DFT results

| crystal | symmetry | system | theory | remark | result |
|---|---|---|---|---|---|
| gas-phase reaction [GaMe2Br]2 → 2 GaMe2Br | - | - | a collision-limit estimate on r2SCAN-D4//PBE0-D3(BJ) | not checked against measurements | log10 of an upper bound on the high-pressure rate constant in s⁻¹ (200 °C) 7.8; log10 of an upper bound on the high-pressure rate constant in s⁻¹ (300 °C) 9.7; log10 of an upper bound on the high-pressure rate constant in s⁻¹ (400 °C) 11.0 |
| bare Ru(0001) slab | - | HfCl4 adsorbed on a full inhibitor layer of hexafluoroacetylacetone (enol) (bound by Hhfac → C5HO2F6* + ½ H2; 2.5 per nm²), less one molecule per cell,, 1.57 nm² supercell | rev-vdW-DF2//r2SCAN+rVV10 | not checked against measurements | molecular adsorption energy (negative if bound) -2.42 eV |
| bare β-Si3N4(10-10) | - | C atom (in CH3Al; bonded to 3 H and Al) of reacted AlMe2Cl (split into CH3Al (on N), CH3 (on Si) and Cl (on Si)), coverage 0.76 per nm² | HSE06 ΔSCF on r2SCAN+rVV10 geometries | not checked against measurements; other products may be lower | core-level C 1s binding-energy shift (relative to C bonded to 3 H and Al in gaseous AlMe2Cl) -0.32 eV |
| gaseous Ni(EtCp) | - | name: (ethylcyclopentadienyl)nickel | ωB97M-V//ωB97X-D3(BJ) | a ground state's spin is unsure | change in the cation's energy on relaxing from the neutral's geometry -0.03 eV; change in the anion's energy on relaxing from the neutral's geometry -0.04 eV |
| GaPd5As | P4/mmm, tetragonal | r2SCAN lattice parameters and atomic positions | LAK + Boltzmann transport with a constant relaxation time | the same calculation in r2SCAN missed its lab check on Hall coefficients for a constant mean free path | ordinary weak-field Hall coefficient at 295 K (negative if electron-like) (field along a) 7.23 ×10⁻¹⁰ m³/C; ordinary weak-field Hall coefficient at 295 K (negative if electron-like) (field along c) 2.69 ×10⁻¹⁰ m³/C; ordinary weak-field Hall coefficient at 295 K (negative if electron-like) (averaged over directions) 5.72 ×10⁻¹⁰ m³/C |
| amorphous InGaZnO_x (In/Ga/Zn molar ratio 2/1/2) | - | O atom (bonded to 2 In and 1 Zn at 1.95 to 2.20 Å), non-defective cell, melt-quench realization 3 | LAK on r2SCAN geometries | such values missed their lab check; a learned potential made the glass | quadrupole coupling C_Q of ¹⁷O 4.44 MHz |
| free pair of neutral chromium and iodine atoms | - | lowest electronic state found, head-on collision, vs. center-of-mass energy | scalar-relativistic ωB97M-V | not checked against measurements | distance of closest approach (at 1000 eV) 0.617 Å; distance of closest approach (at 3000 eV) 0.438 Å |
| amorphous Ga-Zn oxide (Ga:Zn = 5:1) | - | Ga atom (bonded to 4 O at 1.80 to 1.89 Å) (the higher in coupling of 2 such), defect-free, quenched sample 2 | HSE06 on r2SCAN geometries | such values missed their lab check; a learned potential made the glass | quadrupole coupling C_Q of ⁷¹Ga -15.6 MHz |
| wurtzite AlN with Gd on 8.33% of the cation sites | - | (0001) film at +1% biaxial strain, one quasi-random Al44Gd4N48 cell, single domain | DFT-PBEsol | not checked against measurements | piezoelectric constant e33 1.93 C/m²; piezoelectric constant e31 -0.63 C/m²; piezoelectric constant e15 -0.29 C/m²; piezoelectric constant e31,f of a clamped film -1.38 C/m² |
| amorphous InGaZnO_x (In/Ga/Zn molar ratio 3/1/1) | - | O atom (bonded to 1 In, 1 Ga and 1 Zn; 2.78 Å from the defect) at an O vacancy holding two H (charge 0; as two H on metals; the missing O was bonded to 3 In; nearest metals In at 2.0 Å, In at 2.2 Å, In at 2.5 Å, Zn at 2.6 Å and In at 3.6 Å) | LAK on r2SCAN geometries | such values missed their lab check; a learned potential made the glass | quadrupole coupling C_Q of ¹⁷O 4.33 MHz |
| Ba/Ta co-substituted rutile TiO2 (1 Ba and 2 Ta per 16 f.u., each replacing one Ti) | - | energetically most favorable arrangement found, stress-free (P1), referred to the ideal rutile cell with a ≤ b | DFT-PBEsol | not checked against measurements; the rutile cell is partly reconstructed; the rutile cell can't hold a distortion that may lower it | lattice constant a 4.690 Å; lattice constant b 4.710 Å; lattice constant c 3.037 Å; volume per formula unit 33.50 Å³; largest deviation of a cell angle from 90° 2.5 degrees |
| amorphous Al2O3 with 7.2 OH per nm² | - | Hf(NO3)4 adsorbed, 1.11 nm² cell | HSE06-D3(BJ)//r2SCAN+rVV10 | not checked against measurements; includes a surface proton's move; one patch of a glass that a learned potential made; the slab has a lower form | molecular adsorption energy (negative if bound) -2.30 eV |